Simulation summary

missing O atom with 2 F atoms added, near the boundary of amorphous HfO2 on amorphous SiO2, 5.5 Å from interface 1 on the amorphous HfO2 side
functional: HISS
remark: one site in one model; shallow levels aren't counted
stable charge across the gap of amorphous HfO2: 0.00 e